Simulation summary

## C<sub>12</sub>H<sub>10</sub>Br<sub>2</sub>N<sub>2</sub>Zn (space group P-1)
r²SCAN+rVV10 results
computed E<sub>g</sub> (direct): 2.58 eV

## Li<sub>6</sub>CrBr<sub>8</sub> (lithium chromium bromide) (space group I4/mmm)
r²SCAN+U results
computed E<sub>g</sub> (direct): 1.18 eV

## C<sub>12</sub>H<sub>14</sub>N<sub>2</sub>O<sub>2</sub> (space group P-1)
HSE06 results
computed E<sub>g</sub> (direct): 2.88 eV
computed E<sub>g</sub>^SOC: 2.88 eV

## Mg3Mn2O8 (space group Cmce)
HSE06 results
computed E<sub>g</sub> (direct): 2.75 eV

## Ca2MnNbO6 (space group P21/c)
r²SCAN+U results
computed E<sub>g</sub> (direct): 0.94 eV

## LaIn3S6 (space group P21/m)
HSE06 results
computed E<sub>g</sub> (direct): 1.97 eV
computed E<sub>g</sub>^SOC: 1.92 eV

## Cs3Mg2PaS6 (space group C2/m)
HSE06 results
computed E<sub>g</sub> (direct): 3.35 eV
computed E<sub>g</sub>^SOC: 3.24 eV
computed lowest direct bandgap including spin-orbit interaction: 3.24 eV

## BeNa<sub>2</sub>GeCl<sub>6</sub> (space group R3)
HSE06 results
computed E<sub>g</sub> (direct): 5.30 eV
computed E<sub>g</sub>^SOC: 5.21 eV

## BiSeCl (space group Pnma)
r²SCAN+rVV10 results
computed E<sub>g</sub> (direct): 2.16 eV
computed E<sub>g</sub>^SOC: 1.49 eV

## Cu<sub>2</sub>Cd<sub>3</sub>P<sub>10</sub> (copper cadmium phosphide) (space group R3m)
r2SCAN results
computed E<sub>g</sub> (direct): 1.30 eV

## cesium hexafluoroosmate(IV) (Cs<sub>2</sub>OsF<sub>6</sub>) (space group I4/mmm)
r2SCAN results
computed E<sub>g</sub> (direct): 0.77 eV
computed E<sub>g</sub>^SOC: 0.39 eV

## LiHoZrS4 (space group Imma)
HSE06 results
remark: 4f levels left out
computed E<sub>g</sub> (direct): 2.02 eV